Q: What does HSE06, on the structure from r2SCAN, of the electrons alone, at long wavelengths give for Cs2HfWB2O9 (space group C2221)?
A: The refractive index in HSE06 is 1.616 and the birefringence in HSE06 is 0.023.

Q: What does HSE06, on the structure from HSEsol, of the electrons alone, at long wavelengths give for GdAu3O6 (space group C2/c)?
A: The refractive index in HSE06 is 2.354 and the birefringence in HSE06 is 0.252.

Q: What does HSE06, on the structure from r2SCANh, of the electrons alone, at long wavelengths give for Lu2W3O12 (lutetium tungstate) (space group Pba2)?
A: The refractive index in HSE06 is 1.747 and the birefringence in HSE06 is 0.041.

Task: estimate the HSE06, on the structure from r2SCANh, of the electrons alone, at long wavelengths result for Rb4NaLu3Ta2O12 (space group P21212).
Answer: refractive index in HSE06 1.763 and birefringence in HSE06 0.146

Task: estimate the HSE06, on the structure from r2SCAN, of the electrons alone, at long wavelengths result for karrooite (magnesium dititanate).
Answer: refractive index in HSE06 2.073 and birefringence in HSE06 0.108
Measurements on it find a refractive index of 2.19 (at 589 nm, middle principal value).

Q: What does HSE06, on the structure from r2SCANh, of the electrons alone, at long wavelengths give for Cs2LiTaO4 (space group Pca21)?
A: The refractive index in HSE06 is 1.702 and the birefringence in HSE06 is 0.003.

Q: What does HSE06, on the structure from r2SCAN+U, of the electrons alone, at long wavelengths give for Nb2V4O9 (space group P-3c1)?
A: The refractive index in HSE06 is 3.163 and the birefringence in HSE06 is 0.603.

Q: What does HSE06, on the structure from r2SCAN+U, of the electrons alone, at long wavelengths give for TiNbO4 (space group I41md)?
A: The refractive index in HSE06 is 2.415 and the birefringence in HSE06 is 0.308.

Task: estimate the HSE06, on the structure from r2SCANh, of the electrons alone, at long wavelengths result for LuGa(BO3)2 (space group R-3).
Answer: refractive index in HSE06 1.799 and birefringence in HSE06 0.081

Q: What does HSE06, on the structure from r2SCANh, of the electrons alone, at long wavelengths give for PbTi3O7 (space group I-4m2)?
A: The refractive index in HSE06 is 2.467 and the birefringence in HSE06 is 0.118.

Q: What does HSE06, on the structure from r2SCAN, of the electrons alone, at long wavelengths give for Li2BeF4 (FLiBe) (space group Cmcm)?
A: The refractive index in HSE06 is 1.375 and the birefringence in HSE06 is 0.004.
In experiments on Li2BeF4 (rhombohedral, R-3), the refractive index is 1.3 and the size of the birefringence is 0.006.

Q: What does HSE06, on the structure from r2SCAN+U, of the electrons alone, at long wavelengths give for Ta2VO6 (space group P42/mnm)?
A: The refractive index in HSE06 is 2.356 and the birefringence in HSE06 is 0.227.